crystal, system, functional, remark, result
CaMgSi₂O₆ (amorphous), "reaction Si-O + HF → Si-F + H-O of one molecule with one Si-O bond, at one 1.6 Å bond picked for a low transition state, with the attacked Si bonded to 4 O, and the leaving O to 1 Si and 2 Ca at angles of 94° and 134° to the bond, at the transition state", r2SCAN+rVV10, a learned potential made the glass; other bonds change too; the attacked bond doesn't fully break, distance between the attacked Si and the leaving O 1.67 Å; separation between the Si under attack and the incoming molecule's F 2.42 Å; separation of the migrating hydrogen from the molecule-derived fluorine 1.79 Å; O···H distance (leaving atom to transferred atom) 1.01 Å
normal-density SiO₂ continuous random network generated by bond switching, "reaction Si-O + HBr → Si-Br + H-O of one molecule with one Si-O bond, in the pre-reactive complex for attack at Si in 4-fold O coordination, at a typical 1.61 Å bond to a leaving O that links 2 Si at an angle of 146°", r2SCAN+rVV10, the glass is a bond-switching model, distance between the attacked Si and the leaving O 1.60 Å; separation between the Si under attack and the incoming molecule's Br 3.19 Å; separation of the migrating hydrogen from the molecule-derived bromine 1.42 Å; O···H distance (leaving atom to transferred atom) 4.03 Å